Calculated properties

rev-vdW-DF2 predicts that solid Os(C9H12)(C6H10)(CO) (C9H12 has SMILES C1=CC2CC=CC(C1)C2, C6H10 has SMILES C=C(C)C(=C)C) (molecular crystal, space group P-1, 2 formula units per primitive cell, hypothetical packing copied from the Ru analogue) has a density ρ of 2.093 g cm⁻³ and a lowest zone-centre optical phonon wavenumber of 36 cm-1. r2SCAN+rVV10 predicts that the tetragonal (P42/nmc) phase of HfO2 doped with K on 6.25% of cation sites, with 4.69% of the O sites vacant for charge compensation (fully relaxed Hf30K2O61 supercell, one special quasi-random structure) (remark: the tetragonal cell is distorted, and is tetragonal only on average) has a theoretical density of 9.959 g cm⁻³. rev-vdW-DF2 gives solid In2(C5H9O2)2(C4H9)4 (C5H9O2 has SMILES [O-]CC1CCCO1, C4H9 has SMILES [CH2-]C(C)C) (P-1 molecular crystal, 1 f.u. per primitive unit cell, hypothetical packing using the Al analogue as template) a density ρ of 1.459 g cm⁻³ and a lowest zone-centre optical phonon wavenumber of 27 cm-1. rev-vdW-DF2 predicts that solid V(C11H21Si2)2 (C11H21Si2 has SMILES C[Si](C)(C)c1cc[c-]([Si](C)(C)C)c1) (molecular crystal, space group C2/c, Z = 2 in the primitive cell) has a density ρ of 1.140 g cm⁻³, a unit-cell length along the unique axis of 17.624 angstrom and a lowest zone-centre optical phonon wavenumber of 19 cm-1.